[r2SCAN] LaRhGe3 [I4mm]: resistivity times mean free path along worst axis = 21.5 ×10⁻¹⁶ Ω m²
[r2SCAN] Sc3Cu8Zn [R3m]: resistivity times mean free path along worst axis = 14.4 ×10⁻¹⁶ Ω m²
[r2SCAN] intermetallic ZrMoCr [Imma, orthorhombic]: resistivity times mean free path along worst axis = 39.8 ×10⁻¹⁶ Ω m²
[r2SCAN] intermetallic Zr5AgIn4 [P4/mmm, tetragonal]: resistivity times mean free path along worst axis = 41.3 ×10⁻¹⁶ Ω m²
[r2SCAN] intermetallic Hf4In3 [P6/mmm, hexagonal]: resistivity times mean free path along worst axis = 47.3 ×10⁻¹⁶ Ω m²
[r2SCAN] SrIrPtAl5 [Imm2]: resistivity times mean free path along worst axis = 20.7 ×10⁻¹⁶ Ω m²
[r2SCAN] Ge1 Pd2 Pu1 Si1 [I4mm, tetragonal]: resistivity times mean free path along worst axis = 16.3 ×10⁻¹⁶ Ω m²
[r2SCAN] La3In2Ga4 [C2/m]: resistivity times mean free path along worst axis = 31.1 ×10⁻¹⁶ Ω m²
[r2SCAN] lanthanum aluminum silicide La2AlSi [Amm2, orthorhombic]: resistivity times mean free path along worst axis = 64.8 ×10⁻¹⁶ Ω m²
[r2SCAN] intermetallic Sr5In2Bi [I4/mcm, tetragonal]: resistivity times mean free path along worst axis = 75.1 ×10⁻¹⁶ Ω m², spin polarisation of current = -8 %
[r2SCAN] calcium iridium platinum silicide CaIrPtSi2 [I-4m2, tetragonal]: resistivity times mean free path along worst axis = 17.7 ×10⁻¹⁶ Ω m²
[r2SCAN] vanadium nickel phosphide V3Ni4P4 [Pm, monoclinic]: resistivity times mean free path along worst axis = 72.0 ×10⁻¹⁶ Ω m², spin polarisation of current = 21 %
[r2SCAN] vanadium chromium carbide V3CrC [C2/m, monoclinic]: resistivity times mean free path along worst axis = 38.8 ×10⁻¹⁶ Ω m²
[r2SCAN+rVV10] intermetallic Ba8Au3Zn [R-3m, rhombohedral]: resistivity times mean free path along worst axis = 34.6 ×10⁻¹⁶ Ω m², spin polarisation of current = 4 %
[r2SCAN] intermetallic Y2Ni4CuGa3 [P-4m2, tetragonal]: resistivity times mean free path along worst axis = 23.9 ×10⁻¹⁶ Ω m²
[r2SCAN] scandium zirconium indium nitride Sc2ZrInN [P4/mmm, tetragonal]: resistivity times mean free path along worst axis = 17.2 ×10⁻¹⁶ Ω m²
[r2SCAN] Mg2NiGe2 [C2/m]: resistivity times mean free path along worst axis = 25.2 ×10⁻¹⁶ Ω m²
[r2SCAN] barium rhodium zirconium oxide Ba3Rh2ZrO9 [P63/mmc, hexagonal]: resistivity times mean free path along worst axis = 192 ×10⁻¹⁶ Ω m², spin polarisation of current = -100 %
[r2SCAN] intermetallic Nb7Co6 [R-3m, rhombohedral]: resistivity times mean free path along worst axis = 21.1 ×10⁻¹⁶ Ω m²
[r2SCAN] intermetallic Li4BaAg2 [P42/mnm, tetragonal]: resistivity times mean free path along worst axis = 18.1 ×10⁻¹⁶ Ω m²
[r2SCAN] uranium nitride (UN) [R-3m, rhombohedral]: resistivity times mean free path along worst axis = 16.4 ×10⁻¹⁶ Ω m²
[r2SCAN] WNi4Pt3 [C2/m]: resistivity times mean free path along worst axis = 18.7 ×10⁻¹⁶ Ω m²
[r2SCAN] lanthanum iron boride La2Fe5B4 [Fmmm, orthorhombic]: resistivity times mean free path along worst axis = 42.0 ×10⁻¹⁶ Ω m², spin polarisation of current = 6 %
[r2SCAN] manganese iron germanide Mn2Fe3Ge [I41/amd, tetragonal]: resistivity times mean free path along worst axis = 23.0 ×10⁻¹⁶ Ω m²